Simulation summary

gallium antimonide (GaSb) (F-43m, #216), 60° perfect dislocation, Burgers vector 1/2⟨110⟩, line along ⟨110⟩, glide plane (111), core structure: Ga core: glide set, with a 5/7 ring and a single period; Sb core: glide set, with a 5/7 ring and its core atoms paired along the line, dipole array with cores 21 Å apart / r²SCAN (remark: not checked against measurements) / average dislocation core energy of the Ga-core and Sb-core dislocations, core cutoff radius b: 0.224 eV/Å / total dislocation energy per unit length, core plus elastic, averaged over the Ga and Sb cores: 0.786 eV/Å / prelogarithmic energy factor: 0.396 eV/Å / excess volume per unit length, mean of the Ga and Sb cores: 2.2 Å³/Å
zinc oxide (ZnO) (P6_3mc, #186), non-dissociated basal ⟨a⟩ screw dislocation, Burgers vector 1/3⟨11-20⟩, line along ⟨11-20⟩, core structure: shuffle set, in the middle of a six-membered ring, dipole array with cores 16 Å apart / r²SCAN (remark: not checked against measurements) / dislocation core energy per unit length (core radius rc = b): 0.353 eV/Å / line energy of the dislocation, sum of core energy and elastic strain energy: 0.561 eV/Å / prelogarithmic energy factor: 0.206 eV/Å / ΔV/L of the dislocation: -0.9 Å³/Å
aluminum nitride (AlN) (P6_3mc, #186), TSD with Burgers vector 1c, Burgers vector [0001], line along [0001], core structure: double 6 ring, with bonds between like atoms, dipole array with cores 19 Å apart / r²SCAN (remark: not checked against measurements) / dislocation core energy per unit length (core radius rc = b): 3.610 eV/Å / line energy of the dislocation, sum of core energy and elastic strain energy: 4.691 eV/Å / prelogarithmic energy factor: 1.522 eV/Å / ΔV/L of the dislocation: -0.9 Å³/Å
GaP (F-43m), Lomer edge dislocation, Burgers vector 1/2⟨110⟩, line along ⟨110⟩, glide plane (001), core structure: 5/7 ring, dipole array with cores 19 Å apart / r²SCAN (remark: not checked against measurements; depends a little on where the elastic correction puts the line; the crystal between the cell's cores is strongly sheared) / average dislocation core energy of the Ga-core and P-core dislocations, core cutoff radius b: 0.278 eV/Å
indium arsenide (InAs) (F-43m, #216), non-dissociated screw dislocation, Burgers vector 1/2⟨110⟩, line along ⟨110⟩, core structure: shuffle set, in the middle of a six-membered ring, dipole array with cores 21 Å apart / r²SCAN (remark: not checked against measurements; the cell has little or no gap, so it may not be converged) / dislocation core energy per unit length (core radius rc = b): 0.323 eV/Å / line energy of the dislocation, sum of core energy and elastic strain energy: 0.597 eV/Å
Ge (Fd-3m), perfect screw dislocation, Burgers vector 1/2⟨110⟩, line along ⟨110⟩, core structure: glide set, reconstructed with a double period, dipole array with cores 20 Å apart / r²SCAN (remark: not checked against measurements) / dislocation core energy per unit length (core radius rc = b): 0.352 eV/Å / line energy of the dislocation, sum of core energy and elastic strain energy: 0.798 eV/Å / prelogarithmic energy factor: 0.419 eV/Å / ΔV/L of the dislocation: 3.2 Å³/Å
boron arsenide (BAs) (F-43m, #216), extrinsic Frank partial, 1/3⟨111⟩ partial dislocation, line along ⟨110⟩, fault in the (111) plane, core configuration of lowest energy found, periodic dipoles with 17 Å between cores / r²SCAN (remark: not checked against measurements; the cell has little or no gap, so it may not be converged) / average dislocation core energy of the As-core and B-core dislocations, core cutoff radius b: 1.484 eV/Å / average line energy of the As- and B-terminated dislocation cores, sum of core, elastic strain and fault terms: 1.911 eV/Å
boron phosphide (BP) (F-43m, #216), non-dissociated screw dislocation, 1/2⟨110⟩ dislocation, line along ⟨110⟩, most stable core structure found, dipole array with a core–core distance of 16 Å / r²SCAN (remark: not checked against measurements; a split core, whose energy depends on the cell; the lowest core is split in two, so its energy depends on the cell) / dislocation core energy per unit length (core radius rc = b): 0.719 eV/Å / line energy of the dislocation, sum of core energy and elastic strain energy: 1.614 eV/Å
boron nitride (BN) (F-43m, #216), 90° partial dislocation of Shockley type, dislocation with b = 1/6⟨112⟩ lying along ⟨110⟩ in the (111) slip plane, lowest-lying core structure located, periodic dipole model, 12 Å between cores / r²SCAN (remark: not checked against measurements; a split core, whose energy depends on the cell) / average dislocation core energy of the B-core and N-core dislocations, core cutoff radius b: 1.037 eV/Å / average line energy of the B- and N-terminated dislocation cores, sum of core, elastic strain and fault terms: 2.147 eV/Å
tantalum (Ta) (Im-3m, #229), 1/2⟨111⟩ pure screw dislocation, slip vector 1/2⟨111⟩, line sense along ⟨111⟩, arrayed dipoles with a core-to-core spacing of 25 Å / PBEsol (remark: not checked against measurements) / dislocation core energy per unit length (core radius rc = b): 0.220 eV/Å / line energy of the dislocation, sum of core energy and elastic strain energy: 0.631 eV/Å / prelogarithmic energy factor: 0.253 eV/Å / ΔV/L of the dislocation: 1.5 Å³/Å
ZnS (F-43m), 90° Shockley partial, Burgers vector 1/6⟨112⟩, line along ⟨110⟩, glide plane (111), lowest core structure found, dipole array with cores 18 Å apart / r²SCAN (remark: not checked against measurements; a split core, whose energy depends on the cell) / average dislocation core energy of the S-core and Zn-core dislocations, core cutoff radius b: 0.329 eV/Å / average line energy of the S- and Zn-terminated dislocation cores, sum of core, elastic strain and fault terms: 0.587 eV/Å
gallium arsenide (GaAs) (F-43m, #216), 90° partial dislocation of Shockley type, Burgers vector 1/6⟨112⟩, line along ⟨110⟩, glide plane (111), core structure: glide set, with the single-period reconstruction, dipole array with cores 20 Å apart / r²SCAN (remark: not checked against measurements; the cell has little or no gap, so it may not be converged) / average dislocation core energy of the As-core and Ga-core dislocations, core cutoff radius b: 0.228 eV/Å / average line energy of the As- and Ga-terminated dislocation cores, sum of core, elastic strain and fault terms: 0.599 eV/Å
AlP (F-43m), 90° Shockley partial, Burgers vector 1/6⟨112⟩, line along ⟨110⟩, glide plane (111), core structure: glide set, with the double-period reconstruction, dipole array with cores 19 Å apart / r²SCAN (remark: not checked against measurements) / average dislocation core energy of the Al-core and P-core dislocations, core cutoff radius b: 0.322 eV/Å / average line energy of the Al- and P-terminated dislocation cores, sum of core, elastic strain and fault terms: 0.690 eV/Å / prelogarithmic energy factor: 0.174 eV/Å / excess volume per unit length, mean of the Al and P cores: 0.1 Å³/Å
Pd (Fm-3m), 1/2⟨110⟩ 60° dislocation, Burgers vector 1/2⟨110⟩, line along ⟨110⟩, glide plane (111), dipole array with cores 24 Å apart / PBEsol (remark: not checked against measurements; includes a splitting whose width the cell sets) / dislocation core energy per unit length (core radius rc = b): 0.081 eV/Å
molybdenum (Mo) (Im-3m, #229), edge dislocation with a ⟨100⟩ Burgers vector, ⟨100⟩(011) slip system, dislocation line along ⟨011⟩, dipole array with a core–core distance of 20 Å / PBEsol (remark: not checked against measurements) / dislocation core energy per unit length (core radius rc = b): 0.694 eV/Å / line energy of the dislocation, sum of core energy and elastic strain energy: 2.540 eV/Å / prelogarithmic energy factor: 0.898 eV/Å / ΔV/L of the dislocation: 4.0 Å³/Å
silicon (Si) (Fd-3m, #227), negative Frank partial dislocation, 1/3⟨111⟩ partial dislocation, line along ⟨110⟩, fault in the (111) plane, core configuration of lowest energy found, periodic dipoles with 16 Å between cores / r²SCAN (remark: not checked against measurements; a split core, whose energy depends on the cell) / dislocation core energy at core radius rc = b, average of two inequivalent cores: 0.723 eV/Å / line energy (core, elastic and stacking fault parts, mean of two unlike cores): 1.000 eV/Å
zinc selenide (ZnSe) (F-43m, #216), non-dissociated screw dislocation, 1/2⟨110⟩ dislocation, line along ⟨110⟩, most stable core structure found, dipole array with a core–core distance of 20 Å / r²SCAN (remark: not checked against measurements) / dislocation core energy per unit length (core radius rc = b): 0.307 eV/Å / line energy of the dislocation, sum of core energy and elastic strain energy: 0.555 eV/Å / prelogarithmic energy factor: 0.221 eV/Å / ΔV/L of the dislocation: 2.1 Å³/Å